Computed values

1. isolated system of one neutral fluorine atom and one neutral bismuth atom, lowest electronic state found, relative to the separate atoms: scalar-relativistic CCSD(T) (remark: not checked against measurements; lacks spin-orbit coupling, which matters here) interaction potential at an internuclear distance of 0.9 Å 149.9 eV, interaction potential at an internuclear distance of 1 Å 94.27 eV, interaction potential at an internuclear distance of 1.1 Å 57.29 eV, interaction potential at an internuclear distance of 1.2 Å 33.55 eV, interaction potential at an internuclear distance of 1.3 Å 18.57 eV, interaction potential at an internuclear distance of 1.4 Å 9.226 eV
2. α-cristobalite SiO2(101) with 4.9 Cl per nm², inhibitor layer of aniline (bound by aniline + Cl* → C6H6N* + HCl), 1.63 nm² cell: ωB97M-V//r2SCAN+rVV10 (remark: r2SCAN+rVV10 missed its lab check on layers' densities and losses; this layer may not form) reaction energy per newly adsorbed molecule as the surface density rises from 0 to 0.6 molecules/nm² 0.02 eV, reaction energy per newly adsorbed molecule as the surface density rises from 0.6 to 1.2 molecules/nm² -0.10 eV, reaction energy per newly adsorbed molecule as the surface density rises from 1.2 to 1.8 molecules/nm² -0.17 eV, reaction energy per newly adsorbed molecule as the surface density rises from 1.8 to 2.5 molecules/nm² -0.18 eV, reaction energy per newly adsorbed molecule as the surface density rises from 2.5 to 3.1 molecules/nm² 0.02 eV, reaction energy per newly adsorbed molecule as the surface density rises from 3.1 to 3.7 molecules/nm² -0.34 eV
3. cyclic CH(SiCl)CHCHCHCH adsorbed on Si-terminated TaSi2(10-12): r2SCAN+rVV10//rev-vdW-DF2 (remark: the same calculation in rev-vdW-DF2 missed its lab check) formation energy relative to HCl(g), SiH4(g), CH4(g) and H2(g) 4.34 eV
4. Ge at the P site of monolayer black phosphorus (free-standing): r2SCAN+rVV10 + spin-orbit coupling (remark: depends on the cell's size; such values missed their lab check) (0/+1) thermodynamic transition level above the valence band edge -0.26 eV, (0/+1) thermodynamic transition level below the conduction band edge 1.29 eV, absolute (+1/0) transition level (vacuum level = 0) -5.45 eV
5. W(110) with 1/4 ML of substitutional Sb in the topmost layer: r2SCAN+rVV10 (remark: the added element's arrangement is assumed) workfunction 4.42 eV
6. freestanding (111)-oriented Hf0.5Zr0.5O2 thin film 5 cation layers thick, cut from the ferroelectric orthorhombic Pca2_1 phase, polar axis c, Hf and Zr in alternate planes, with 1 × (O replaced by N on the positive face and H⁺ added on the negative face) per 45 Å² cell: PBEsol on r2SCAN+rVV10 geometries (remark: not checked against measurements; sensitive to the arrangement of H) vacuum level (VL) offset of the +P face with respect to the −P face 0.68 eV
7. CHCCHCHCC* on Ru(10-11): optB88-vdW//rev-vdW-DF2 (remark: the same calculation in rev-vdW-DF2 missed its lab check) formation energy referenced to gas-phase CH4 and H2 5.18 eV
8. AlNi [Pm-3m, No. 221], unsupported (110) film with a thickness of 0.81 nm, made, 4 atomic layers, 300 K, current along [001]: PBEsol on rescaled r2SCAN geometries (remark: not checked against measurements) ballistic conductance divided by width (G_b/W) 10.8 G₀/nm, area-specific ballistic conductance G_bal/A 1.03 ×10¹⁵ S/m², area-normalized ballistic conductance relative to bulk 1.04, CRTA conductivity divided by the bulk value at identical τ 0.822
9. Cu [Fm-3m], in biaxial tension in (100), equal strains in the plane, free along its normal: DFT (r2SCAN) length of the most stretched Cu–Cu bond at 0% biaxial strain 2.527 Å, length of the most stretched Cu–Cu bond at 0.8% biaxial strain 2.547 Å, length of the most stretched Cu–Cu bond at 2% biaxial strain 2.577 Å, length of the most stretched Cu–Cu bond at 4% biaxial strain 2.628 Å, length of the most stretched Cu–Cu bond at 5% biaxial strain 2.653 Å, length of the most stretched Cu–Cu bond at 6% biaxial strain 2.678 Å
10. pseudomorphic Al0.25Ga0.75N on GaN(0001), Ga atom (bonded to 4 N at 1.94 to 1.96 Å; 3.4 Å from the defect's centre; 1.6 Å into the Al0.25Ga0.75N from the interface at the Ga face (0001) of GaN) at interstitial H (charge +1; 2.7 Å into the Al0.25Ga0.75N from the interface at the Ga face (0001) of GaN) in a stack: PBEsol ΔSCF on HSE06 geometries (remark: atoms' shifts narrowly missed their lab check; one small model of the interface; the alloy is an ordered stand-in) defect-induced shift in the Ga 2p binding energy of the same atom 0.29 eV, Ga 2p initial-state shift referenced to the same atom without the defect 0.28 eV, final-state component of the Ga 2p CLS vs. the same atom in the defect-free cell 0.01 eV
11. gas-phase silylation MoH2Cp2 + SiH4 → MoH(SiH3)Cp2 + H2: ωB97M-V//ωB97X-D3(BJ) (remark: not checked against measurements) reaction enthalpy ΔH_r (298 K) -26.5 kJ/mol, Gibbs free energy of reaction at 100 °C and 1 bar -16.4 kJ/mol, Gibbs free energy of reaction at 200 °C and 1 bar -14.0 kJ/mol, Gibbs free energy of reaction at 300 °C and 1 bar -11.9 kJ/mol, Gibbs free energy of reaction at 400 °C and 1 bar -10.1 kJ/mol
12. a-Si3N4 surface model with 4.3 NH2 sites and 4.3 NH sites per nm², etch step (*N)3Si(NH2) + HF(g) + NH3(g) → (*N)2SiF(NH2) + *NH + NH3(g) (HF breaking the Si-N back bond, with NH3 as the proton's relay), at the Si that starts bonded to N at 1.72, N at 1.75, N at 1.77 and N at 1.77 Å, whose 1.77 Å bond breaks, 1.16 nm² cell: HSE06-D3(BJ)//r2SCAN+rVV10 (remark: not checked against measurements; its edge-sharing tetrahedra may be unusually reactive; one patch of a glass that a learned potential made; one site of one small amorphous model; the surface is metastable, as it has a lower form) energy of reaction for infinitely separated reactants and products -1.05 eV, energy of the adsorbed products relative to the separated reactants -1.45 eV, desorption energy of the gas-phase product 0.40 eV
13. fcc Cu(111) / Al3W-terminated P6322 Al5W(10-10) junction, listed from the bottom up, matched at 8:1 surface cells, strained by up to 1.9%, each crystal's close-packed rows turned from the last one's by 8°: LAK + Landauer transport (remark: the same calculation in r2SCAN missed its lab check on sharp joins of pure metals; an idealized interface) RA 3.01 fΩ m², mean electron reflection probability for incidence from the lower Cu 82.2 %, mean reflection probability, electrons incident from upper Al5W 37.8 %, Landauer conductance per unit cross-sectional area 0.1990 ×10¹⁵ S/m²
14. monoclinic O2Zr [P2_1/c, No. 14], substitutional tellurium impurity at the oxygen site, on the O site with 4 Zr neighbours at a mean 2.21 Å, net spin 0 μB at charge +6 and 1 μB at charge +5: DFT (r2SCAN) (remark: it has rearranged away from the named sites; one charge is never the lowest (negative U); an unsure charge correction; one vibration describes it poorly; such barriers missed their lab check, and real ones can be far lower) classical barrier for electron capture at charge state +6 (configuration-coordinate diagram) 0.95 eV, non-radiative electron-capture barrier by Marcus theory, starting from charge state +6 0.34 eV
15. stepped Si(001)-(2×1) with nonrebonded SB steps, H-terminated except at the reaction site, reaction NH3(g) → NH2* + H* (dissociative adsorption) at two neighbouring atoms of a step's edge (bare Si and bare Si), 4.73 nm² cell: transition-state theory on RPBE//r2SCAN+rVV10 (remark: r2SCAN+rVV10 missed its lab check on barriers; a spin crossing wasn't calculated) log₁₀ of the first-order rate constant for reaction from the adsorbed state, in s⁻¹, at 400 °C 10.6, log₁₀ of the first-order rate constant for reaction from the adsorbed state, in s⁻¹, at 600 °C 11.1, log₁₀ of the first-order rate constant for reaction from the adsorbed state, in s⁻¹, at 800 °C 11.4, log₁₀ of the first-order rate constant for reaction from the adsorbed state, in s⁻¹, at 1000 °C 11.7
16. amorphous InGaZnO_x (In/Ga/Zn molar ratio 2/1/1), O atom (bonded to 3 In and 1 Ga; 2.62 Å from the defect) at an O vacancy (charge +2; the missing O was bonded to 4 In; nearest metals In at 2.1 Å, In at 2.2 Å, In at 2.6 Å, In at 2.9 Å and In at 3.5 Å): HSE06 on r2SCAN geometries (remark: such values missed their lab check; a learned potential made the glass) oxygen-17 quadrupolar coupling C_Q -2.23 MHz